DFT results

With hybrid DFT (HSE06), we obtain for BaAuNiSn2 in P4/nmm, tetragonal (remark: doubtful) a DOS near EF (about ±0.2 eV) of 0.353 states/eV per atom. Calculations on the (110) face of MgAgSn in I4/mmm, tetragonal (6.8 Å thick layer) with N12 yield a DOS near EF (about ±0.2 eV) of 0.522 states/eV per atom. With r2SCAN+D3(BJ), we obtain for Ti2NbZn3 in P4/mmm, tetragonal a DOS near EF (about ±0.2 eV) of 0.851 states/eV per atom. Calculations on the (10-10) face of YAlSi in P-62m, hexagonal (18.1 Å thick layer) with DFT (r2SCAN) yield a DOS near EF (about ±0.2 eV) of 0.458 states/eV per atom. With GAM, we obtain for the (010) face of IrCo5 in Cm, monoclinic (7.6 Å thick layer) a DOS near EF (about ±0.2 eV) of 0.994 states/eV per atom, a spin polarization near the Fermi level of -68.76 % and a maximum local spin moment of 2.022 μ_B. With hybrid DFT (HSE06), we obtain for the (110) face of Ir2Ni in Immm, orthorhombic (13.0 Å thick layer) a DOS near EF (about ±0.2 eV) of 0.722 states/eV per atom. With DFT (r2SCAN), we obtain for the (11-20) face of Mg4Pd2GaAl in P-6m2, hexagonal (8.8 Å thick layer) (remark: doubtful) a DOS near EF (about ±0.2 eV) of 0.519 states/eV per atom. With hybrid DFT (HSE06), we obtain for the (100) face of LaCuNiGe2 in P4/nmm, tetragonal (8.4 Å thick layer) a DOS near EF (about ±0.2 eV) of 0.451 states/eV per atom. Calculations on the (100) surface of GdAu2Si2 in I4/mmm (8.5 Å film) with hybrid DFT (HSE06) yield a DOS near EF (about ±0.2 eV) of 0.363 states/eV per atom, a spin polarization near the Fermi level of 31.37 % and a maximum local spin moment of 7.241 μ_B. Calculations on the (100) face of Ni3Fe in P4/nmm, tetragonal (7.3 Å thick layer) with SOGGA yield a DOS near EF (about ±0.2 eV) of 1.419 states/eV per atom, a spin polarization near the Fermi level of -76.15 % and a maximum local spin moment of 2.859 μ_B. With WC, we obtain for the (100) face of Mg3WRh4 in I4/mmm, tetragonal (4.3 Å thick layer) (remark: doubtful) a DOS near EF (about ±0.2 eV) of 0.504 states/eV per atom. Calculations on CoAuSn4 in R-3m, rhombohedral with HSEsol yield a DOS near EF (about ±0.2 eV) of 0.348 states/eV per atom.